When the band of the twist of NH2 bonded to Hf and Si (the higher in wavenumber of 2 such; one mode per cell) at the reacting site after the step N-H* + HfCl4 → N-HfCl3* + HCl on NH2-terminated α-cristobalite SiO2(101) (4.9 NH2/nm²) (simulation cell of 1.6 nm²) is calculated with r2SCAN+rVV10 (remark: such values missed their lab check in r2SCAN+rVV10; one of several forms of this termination; the product may have lower forms), the wave number (harmonic) is 1021 cm⁻¹ and the harmonic frequency of the deuterated isotopologue (D replacing H) is 795 cm⁻¹.

We ran r2SCAN meta-GGA on an In atom (bonded to 6 O; 3.89 Å from the defect) at interstitial H (charge -1; as H on metal; nearest metals Zn at 1.7 Å, In at 1.8 Å, Ga at 2.5 Å, Zn at 3.3 Å and Zn at 3.3 Å) in InGaZnO4 quenched into the amorphous state at 270 K ps⁻¹ (remark: not checked against measurements; a learned potential made the glass; usually not the lowest form at this charge; without the cell's charged background, about 0.2 eV higher per unit of positive charge; with the core hole its sign may differ) and found that its initial-state contribution to the In 1s binding energy shift from the average over In atoms in the defect-free film is -0.02 eV and its In 1s binding energy shift in the initial-state approximation, relative to the same atom without the defect is 0.00 eV.

We ran G0W0 from r2SCAN + r2SCAN relaxation energies on the Ta interstitial in monoclinic HfO2 (P21/c) (remark: a lower state may be missing; spin-orbit coupling matters here, and is left out; less sure for a partly filled d or f shell; the host's gap may be too narrow; not converged with the cell's size; not checked against measurements) and found that its charge-state transition level (+2/+1) referenced to the VBM is 4.18 eV, its charge-state transition level (+1/0) referenced to the VBM is 4.81 eV and its charge-state transition level (0/-1) referenced to the VBM is 5.17 eV.

When the reaction RuO4 → RuO3* + O* at a full inhibitor layer of 1,2,4-triazole (bound by triazole → C2H3N3*; 3.8 per nm²), less one molecule per cell, on bare Ru(0001) surface (supercell area of 1.57 nm²) is calculated with optB88-vdW//r2SCAN+rVV10 (remark: not checked against measurements), the final-state energy with products adsorbed, relative to reactants at infinite separation is -4.74 eV.